tetragonal perovskite lead titanium oxide, nitrogen substituting for oxygen (1-fold site), with 16.7% nitrogen | SCAN | largest spin moment on one atom: 0.513 μB
PbSrHfTiO6 (Pmm2), fluorine substituting for oxygen (next to 2 Hf), with 8.33% fluorine | PBEsol (remark: doubtful) | lattice constant c: 4.179 Å | mean distance from the doped site to its 2 nearest neighbours: 2.186 Å